| compound | symmetry | theory | result |
|---|---|---|---|
| rubidium pentafluoroantimonate | No. 107 | DFT-r2SCAN | calculated band-gap energy 5.44 eV |
| LuHf2Ir3Sn3 | No. 119 | DFT-r2SCAN | average volume per atom 21.7 Å³/atom |